Simulation summary

## amorphous In-Ga-Zn-O (In:Ga:Zn = 10:1:1), O atom (bonded to 3 In at 2.06 to 2.15 Å), quenched sample no. 2, free of defects
r2SCAN with semicore states results
remark: such values missed their lab check; a learned potential made the glass
quadrupole coupling C_Q of ¹⁷O: 5.01 MHz

## low-density amorphous InGaZnO4 (5.53 g/cm³), O atom (bonded to 3 In and 1 Zn at 2.10 to 2.18 Å), quenched sample no. 3, free of defects
r2SCAN results
remark: such values missed their lab check; a learned potential made the glass; the sign means little, as η is near 1
quadrupole coupling C_Q of ¹⁷O: -3.12 MHz
field-gradient asymmetry η: 0.92

## amorphous In-Ga-Zn oxide (In:Ga:Zn = 3:1:1), O atom (bonded to 2 In and 1 Ga at 1.82 to 2.15 Å), defect-free, quenched sample 3
LAK on r2SCAN geometries results
remark: such values missed their lab check; a learned potential made the glass
quadrupole coupling C_Q of ¹⁷O: 5.45 MHz

## amorphous In-Ga-Zn-O (In:Ga:Zn = 1:1:2), O atom (bonded to 1 In, 1 Ga and 2 Zn; 3.55 Å from the defect) at interstitial H (charge +1; as a hydroxyl; nearest metals Ga at 2.3 Å, Zn at 2.4 Å, Ga at 2.7 Å, Zn at 2.9 Å and Ga at 3.6 Å)
LAK on r2SCAN geometries results
remark: such values missed their lab check; a learned potential made the glass
quadrupole coupling C_Q of ¹⁷O: -2.37 MHz

## indium gallium oxide (amorphous, 1 In per 1 Ga), O atom (bonded to 2 In and 1 Ga; 3.66 Å from the defect) at interstitial H (charge +1; as a hydroxyl; nearest metals Ga at 2.5 Å, Ga at 2.6 Å, In at 2.7 Å, In at 3.0 Å and In at 3.0 Å)
HSE06 on r2SCAN geometries results
remark: such values missed their lab check; a learned potential made the glass
quadrupole coupling C_Q of ¹⁷O: 4.94 MHz

## amorphous In-Ga-Zn-O (In:Ga:Zn = 5:1:3), O atom (bonded to 3 In and 1 Zn; 3.37 Å from the defect) at interstitial H (charge -1; as a hydroxyl; nearest metals Zn at 2.7 Å, In at 2.8 Å, In at 2.8 Å, In at 2.8 Å and Zn at 2.9 Å)
HSE06 on r2SCAN geometries results
remark: such values missed their lab check; a learned potential made the glass; it may ionize in a larger cell; metals trap two of the electrons, and in HSE06 such forms are almost never as stable as charge +1; includes a lasting rearrangement of the glass
quadrupole coupling C_Q of ¹⁷O: 2.93 MHz

## indium zinc oxide (amorphous, 1 In per 1 Zn), O atom (bonded to 2 In and 1 Zn; to 2 In and 2 Zn without the defect; 3.33 Å from the defect) at an O vacancy (charge +2; the missing O was bonded to 1 In and 3 Zn; nearest metals Zn at 2.3 Å, Zn at 2.3 Å, Zn at 2.5 Å, In at 2.5 Å and Zn at 3.0 Å)
r2SCAN results
remark: such values missed their lab check; a learned potential made the glass
quadrupole coupling C_Q of ¹⁷O: 3.25 MHz
field-gradient asymmetry η: 0.38

## amorphous In-Ga-Zn oxide (In:Ga:Zn = 1:1:4), O atom (bonded to 4 Zn; 3.55 Å from the defect) at an O vacancy holding two H (charge +2; as one H on metal and a hydroxyl; the missing O was bonded to 4 Zn; nearest metals Zn at 2.0 Å, Zn at 2.3 Å, Zn at 2.3 Å, Zn at 2.3 Å and Zn at 3.5 Å)
r2SCAN results
remark: such values missed their lab check; a learned potential made the glass
quadrupole coupling C_Q of ¹⁷O: 0.74 MHz
field-gradient asymmetry η: 0.32

## amorphous In-Ga-Zn-O (In:Ga:Zn = 2:1:2), O atom (bonded to 2 In and 1 Zn; 3.56 Å from the defect) at an O vacancy holding two H (charge +2; as one H on metal and a hydroxyl; the missing O was bonded to 2 In and 2 Zn; nearest metals In at 2.2 Å, In at 2.6 Å, Zn at 2.7 Å, Zn at 3.0 Å and In at 3.8 Å)
r2SCAN results
remark: such values missed their lab check; a learned potential made the glass; the structure isn't a minimum in HSE06
quadrupole coupling C_Q of ¹⁷O: 5.79 MHz
field-gradient asymmetry η: 0.43

## In2O3 with an amorphous structure, O atom (bonded to 4 In; 3.83 Å from the defect) at an O vacancy (charge +2; the missing O was bonded to 3 In; nearest metals In at 2.5 Å, In at 2.9 Å, In at 3.2 Å, In at 3.6 Å and In at 3.8 Å)
LAK on r2SCAN geometries results
remark: such values missed their lab check; a learned potential made the glass; includes a lasting rearrangement of the glass; the sign means little, as η is near 1
quadrupole coupling C_Q of ¹⁷O: 2.59 MHz

## amorphous In-Ga oxide (In:Ga = 3:1), O atom (bonded to 4 In; 3.79 Å from the defect) at an O vacancy holding one H (charge +1; as H on metal; the missing O was bonded to 3 In and 1 Ga; nearest metals In at 2.1 Å, In at 2.4 Å, In at 2.5 Å, Ga at 3.2 Å and Ga at 3.4 Å)
HSE06 on r2SCAN geometries results
remark: such values missed their lab check; a learned potential made the glass; includes a lasting rearrangement of the glass
quadrupole coupling C_Q of ¹⁷O: -2.72 MHz

## amorphous In-Ga-Zn oxide (In:Ga:Zn = 1:3:2), O atom (bonded to 2 Ga and 1 Zn; 3.17 Å from the defect) at an O vacancy holding one H (charge +1; as H on metal; the missing O was bonded to 1 In, 1 Ga and 1 Zn; nearest metals Zn at 1.7 Å, Ga at 2.0 Å, In at 2.6 Å, Ga at 3.1 Å and Ga at 3.2 Å)
LAK on r2SCAN geometries results
remark: such values missed their lab check; a learned potential made the glass
quadrupole coupling C_Q of ¹⁷O: 4.45 MHz